{"formula": "SrMgNiZn2", "sg": "Imm2", "xc": "r²SCAN", "absorptive part of the interband relative permittivity at 3 eV": 6.6, "absorptive part of the interband relative permittivity at 5 eV": 3.2}
{"formula": "Fe6CN", "sg": "R-3", "xc": "r²SCAN", "absorptive part of the interband relative permittivity at 0.5 eV": 59, "absorptive part of the interband relative permittivity at 0.75 eV": 42, "absorptive part of the interband relative permittivity at 1 eV": 35, "absorptive part of the interband relative permittivity at 1.25 eV": 28, "absorptive part of the interband relative permittivity at 1.5 eV": 25, "absorptive part of the interband relative permittivity at 2 eV": 24}
{"formula": "TaNb4Al", "sg": "C2/m", "xc": "r²SCAN", "absorptive part of the interband relative permittivity at 3 eV": 16, "absorptive part of the interband relative permittivity at 5 eV": 13}
{"formula": "HfNbMo4", "sg": "Cmmm", "xc": "r²SCAN", "absorptive part of the interband relative permittivity at 0.5 eV": 60, "absorptive part of the interband relative permittivity at 0.75 eV": 44, "absorptive part of the interband relative permittivity at 1 eV": 38, "absorptive part of the interband relative permittivity at 1.25 eV": 36, "absorptive part of the interband relative permittivity at 1.5 eV": 37, "absorptive part of the interband relative permittivity at 2 eV": 29}
{"formula": "Mg4Ni3Cu", "sg": "P4/mmm", "xc": "r²SCAN", "absorptive part of the interband relative permittivity at 3 eV": 13, "absorptive part of the interband relative permittivity at 5 eV": 4.1}
{"formula": "Hf4RhZn", "sg": "P4/mmm", "xc": "r²SCAN", "absorptive part of the interband relative permittivity at 0.5 eV": 54, "absorptive part of the interband relative permittivity at 0.75 eV": 39, "absorptive part of the interband relative permittivity at 1 eV": 29, "absorptive part of the interband relative permittivity at 1.25 eV": 25, "absorptive part of the interband relative permittivity at 1.5 eV": 20, "absorptive part of the interband relative permittivity at 2 eV": 21}
{"formula": "Ti4CuZnN2", "sg": "P-6m2", "xc": "r²SCAN", "absorptive part of the interband relative permittivity at 3 eV": 14, "absorptive part of the interband relative permittivity at 5 eV": 8.7}
{"formula": "La3Si2", "sg": "Immm", "xc": "r²SCAN", "absorptive part of the interband relative permittivity at 3 eV": 13, "absorptive part of the interband relative permittivity at 5 eV": 8.5}